lithium tetracyanoborate [P-43m, cubic] / HSE06 / formation energy 0.01 eV/atom